KNiVF$_{5}$ (space group C2/m, #12) | r2SCAN+rVV10 | net magnetization: 0.00 Bohr magnetons per atom
LaCu$_{4}$Ga$_{2}$ (space group I4/mmm, #139) | DFT-r2SCAN | net magnetization: 0.00 Bohr magnetons per atom
K$_{3}$Na(SO$_{4}$)$_{2}$ (tripotassium sodium disulfate) (space group P$\bar{3}$m1, #164) | DFT-r2SCAN | theoretical density: 2.73 g/cm3 | E$_{hull}$ (compound itself excluded from the hull): -4 meV/atom | atomization energy per atom: 4.34 eV/atom; vs lab value: density 2.662 g/cm³ (glaserite)
CsTaCl$_{6}$ (cesium hexachlorotantalate) (space group R$\bar{3}$, #148) | r2SCAN+rVV10 | theoretical density: 3.87 g/cm3 | E$_{hull}$ (compound itself excluded from the hull): 7 meV/atom | atomization energy per atom: 4.04 eV/atom
KFeTi$_{2}$O$_{6}$ (space group Imm2, #44) | DFT-r2SCAN | theoretical density: 3.61 g/cm3 | atomization energy per atom: 5.94 eV/atom
Sn2GeN4 (space group Fd-3m) | DFT-HSE06 | calculated min. direct gap: 1.94 eV
LiZn2AlS4 (space group P-42m) | DFT-r2SCAN | V/N: 19.4 Å^3/atom
Ag$_{3}$BiI$_{6}$ (space group C2/m, #12) | r2SCAN+rVV10 | E$_{form}$: -0.36 eV/atom
wolframite-type magnesium tungstate (space group P2/c, #13) | DFT-PBE | theoretical density: 6.67 g/cm3 | E$_{hull}$ (compound itself excluded from the hull): -91 meV/atom | atomization energy per atom: 6.17 eV/atom; vs lab value: density 6.89 g/cm³
FeIr$_{3}$ (space group Pm$\bar{3}$m, #221) | DFT-r2SCAN | theoretical density: 19.05 g/cm3 | E$_{hull}$ (compound itself excluded from the hull): 31 meV/atom | atomization energy per atom: 6.59 eV/atom | DOS(E$_{F}$): 0.93 per eV per atom; vs lab value: density 19.3 g/cm³ (chengdeite, X-ray density)
RbY$_{4}$Se$_{4}$ (space group I4/mmm, #139) | DFT-r2SCAN | theoretical density: 4.84 g/cm3 | atomization energy per atom: 4.76 eV/atom | DOS(E$_{F}$): 0.48 per eV per atom
CdTe (cadmium telluride) | HSE06+D3 | E$_{form}$: -0.47 eV/atom; vs lab value: formation enthalpy -0.528 eV/atom (293 K)
YCo$_{3}$Ni$_{2}$ (space group P6/mmm, #191) | r2SCAN+rVV10 | theoretical density: 7.87 g/cm3 | E$_{hull}$ (compound itself excluded from the hull): 52 meV/atom | atomization energy per atom: 4.99 eV/atom | DOS(E$_{F}$): 0.95 per eV per atom
FeMoO₄Br (space group P4/nmm, #129) | r2SCAN+U+rVV10 | theoretical density: 3.98 g/cm3 | E$_{hull}$ (compound itself excluded from the hull): 20 meV/atom
CaPd2Cd (space group Cmcm) | DFT-r2SCAN | E$_{form}$: -0.53 eV/atom
Mn$_{5}$N$_{2}$ (space group I4/mmm, #139) | DFT-r2SCAN | V/N: 11.5 Å^3/atom
Rh$_{2}$MnGe (space group I4/mmm, #139) | DFT-PBE | maximum on-site magnetic moment: 3.55 μ_B | net magnetization: 0.00 T | spin polarization ratio at the Fermi energy (absolute value): 0.0 % | energy gain of the FM state over the most stable alternative spin configuration: -48 meV per magnetic atom; vs lab value: Rh2MnGe (L2_1 Heusler, Fm-3m): saturation moment per atom 1.16 μB
FeF$_{3}$ (iron(III) fluoride) (space group P6$_{3}$22, #182) | PBE, unrelaxed | average altermagnetic spin-splitting energy at the PBE level: 0.072 eV | largest altermagnetic band splitting calculated with PBE: 0.32 eV | maximum local magnetic moment (PBE): 3.81 μ_B
CoF (cobalt monofluoride) (space group Fm$\bar{3}$m, #225) | r2SCAN+U | net magnetization: 0.00 Bohr magnetons per atom
CrSe (space group P42/mmc) | DFT-HSE06 | calculated electronic band gap: 1.66 eV
Li$_{2}$Fe$_{4}$MoO$_{8}$ (space group C2/m, #12) | r2SCAN+U | net magnetization: 1.07 Bohr magnetons per atom
NaCrTiO$_{4}$ (space group P2$_{1}$/m, #11) | DFT-r2SCAN | theoretical density: 3.71 g/cm3 | atomization energy per atom: 5.67 eV/atom
KO$_{3}$ (potassium ozonide) (space group Imm2, #44) | DFT-HSE06 | E$_{form}$: -0.56 eV/atom; vs lab value: KO3 (I4/mcm): formation enthalpy -259.4 kJ/mol, or -0.67215 eV/atom (298 K)
K₂RuCuAs₂ (space group P4̄m2, #115) | DFT-r2SCAN | E$_{form}$: -0.29 eV/atom